DFT results

DFT (r2SCAN) run on monoclinic Ag2Cu3InSn2 (Pm) finished: density of states N(E) averaged over approximately E_F ± 0.2 eV = 0.317 states/eV per atom